Crystal & Symmetry & System & Functional & Remark & Result \\
\hline
CoPd5Pb2Bi2Se4 & P2/m & - & DFT (r2SCAN) & - & theoretical energy gap 0.0 eV \\
bismuth indium tungsten selenide BiInWSe₅ & #143 & - & PET-MAD, harmonic, on a structure that the potential relaxed and DFT didn't & - & MLIP-predicted lowest ω_opt(Γ) (< 0 if imaginary) 8 1/cm; highest zone-centre mode wavenumber from an ML force field neglecting LO/TO splitting 298 1/cm; phonon ω_min over cell-doubling q (ML potential, < 0 if imaginary) 0 1/cm; MLIP maximum phonon frequency 298 1/cm \\
pyroxene-type BiGaO₃ & - & - & hybrid DFT (HSE06) & - & theoretical minimum direct band gap 3.15 eV \\
aluminum carbide Al₄C₇ & #166 & no spin & r²SCAN+rVV10 & - & formation enthalpy 0.2 eV per atom \\
ordered Hg₀.₄Zn₀.₆O & #164 & - & r²SCAN+rVV10 & - & magnetization M 0.0 Bohr magnetons per atom \\
ScCo2Pt & Pm & - & DFT (r2SCAN) & - & average volume per atom 14 Å³ per atom \\
Pt3Sb & I4/mmm & - & DFT (r2SCAN) & - & magnetization M 0.0 Bohr magnetons per atom \\
AsFe₄GeLa₈N₁₂P₂Ti₄ & #25 & - & DFT (r2SCAN) & the magnetic order is undecided & magnetization M 0.0 Bohr magnetons per atom \\